## Be2PI (R3m, #160), 2D sheet, 1L
DFT (LDA) results
remark: doubtful
ionization energy: 5.4 eV

## MoS2, sheet
DFT (LDA) results
ionization energy: 6.2 eV

## MoAsBr, sheet
DFT-PBEsol results
remark: doubtful
ionization energy: 6.0 eV

## W2Se3Te (C2/m), sheet, 2 layers
LAK results
ionization energy: 5.3 eV

## orthorhombic V2O5 (Pmmn, #59), (010) slab, 5.8 Å slab
DFT (LDA) results
ionization energy: 6.9 eV

## TiSnS4 (C2/m), sheet, 1 layer
PBE+rVV10L results
ionization energy: 6.3 eV

## BiSbTe3 (C2/m), sheet, 1 layer
HSE03 results
ionization energy: 5.3 eV

## ZnHgSSe (P3m1, #156), (11-20) slab, 4.1 Å slab
hybrid DFT (HSE06) results
ionization energy: 6.6 eV